DFT results

PBEsol+DMFT predicts that SbFeO3 [Pm] (remark: not the ground state) has a largest lasting magnetic moment of any d shell in the paramagnetic regime of 4.703 μ_B and a max. instantaneous d moment of 4.731 μ_B.
PBEsol+DMFT predicts that Ta2WVC4 [Amm2] has a largest lasting magnetic moment of any d shell in the paramagnetic regime of 0.246 μ_B, a max. instantaneous d moment of 1.756 μ_B and a quasiparticle mass enhancement of 1.094.
PBEsol+DMFT predicts that Cs2LiMoF6 [Fm-3m] has a largest lasting magnetic moment of any d shell in the paramagnetic regime of 2.866 μ_B and a max. instantaneous d moment of 2.960 μ_B.
PBEsol+DMFT predicts that MnMo3Co4 [I4/mmm] has a largest lasting magnetic moment of any d shell in the paramagnetic regime of 1.029 μ_B, a max. instantaneous d moment of 2.277 μ_B and a quasiparticle mass enhancement of 1.738.
PBEsol+DMFT gives RuPt [P4/mmm] a largest lasting magnetic moment of any d shell in the paramagnetic regime of 0.245 μ_B, a max. instantaneous d moment of 1.620 μ_B and a quasiparticle mass enhancement of 1.196.
PBEsol+DMFT predicts that Ba2CuO2F2 [I4/mmm] (+3.6% shear strain between [110] and [001]) has a largest lasting magnetic moment of any d shell in the paramagnetic regime of 0.779 μ_B and a max. instantaneous d moment of 0.910 μ_B.
PBEsol+DMFT gives Hf2RuZn [P4/mmm] a largest lasting magnetic moment of any d shell in the paramagnetic regime of 0.045 μ_B, a max. instantaneous d moment of 1.470 μ_B and a quasiparticle mass enhancement of 1.040.
PBEsol+DMFT predicts that InFeF6 [P-1] (-1.5% [11-20] uniaxial strain, lateral dimensions fixed) has a largest lasting magnetic moment of any d shell in the paramagnetic regime of 4.804 μ_B and a max. instantaneous d moment of 4.822 μ_B.
PBEsol+DMFT gives Mg3Hf2TiIr3Ga3 [Imm2] a largest lasting magnetic moment of any d shell in the paramagnetic regime of 0.000 μ_B and a max. instantaneous d moment of 1.626 μ_B.
PBEsol+DMFT predicts that Ti2GaN MAX phase has a largest lasting magnetic moment of any d shell in the paramagnetic regime of 0.072 μ_B, a max. instantaneous d moment of 1.549 μ_B and a quasiparticle mass enhancement of 1.171.
PBEsol+DMFT gives Ni2In-type MnCoGe (+2.4% (10-10) biaxial strain, out-of-plane dimension fixed) a largest lasting magnetic moment of any d shell in the paramagnetic regime of 3.310 μ_B and a max. instantaneous d moment of 3.511 μ_B.
PBEsol+DMFT gives FeB2 [Pnma] (at 20 GPa) a largest lasting magnetic moment of any d shell in the paramagnetic regime of 0.058 μ_B and a max. instantaneous d moment of 1.627 μ_B.
PBEsol+DMFT gives Ni5Cu [P4/mmm] a largest lasting magnetic moment of any d shell in the paramagnetic regime of 0.322 μ_B, a max. instantaneous d moment of 1.042 μ_B and a quasiparticle mass enhancement of 2.235.
PBEsol+DMFT predicts that Co2Al3 [P-3m1] has a largest lasting magnetic moment of any d shell in the paramagnetic regime of 0.182 μ_B, a max. instantaneous d moment of 1.335 μ_B and a quasiparticle mass enhancement of 1.338.
PBEsol+DMFT gives CaRuCoAs2 [I-4m2] a largest lasting magnetic moment of any d shell in the paramagnetic regime of 0.078 μ_B, a max. instantaneous d moment of 1.452 μ_B and a quasiparticle mass enhancement of 1.172.
PBEsol+DMFT gives Ta2CrIr [P4/mmm] (at 4 GPa) a largest lasting magnetic moment of any d shell in the paramagnetic regime of 0.000 μ_B, a max. instantaneous d moment of 1.732 μ_B and a quasiparticle mass enhancement of 1.028.